We ran harmonic transition-state theory on rev-vdW-DF2 on the reaction Mo(EtCp)* + H* → Mo* + EtCpH* on Mo(110) (EtCpH: 1-ethylcyclopentadiene) (remark: this method missed its lab check on barriers; an adsorbate's ring lies on the surface, and has nearly left its metal; the saddle is only one stage's, and another may be higher; DFT didn't follow the whole path) and found that its log10 of the forward reaction rate per site in s⁻¹ at unit coverages and 200 °C is -8.2, its log10 of the forward reaction rate per site in s⁻¹ at unit coverages and 300 °C is -4.5 and its log10 of the forward reaction rate per site in s⁻¹ at unit coverages and 400 °C is -1.9.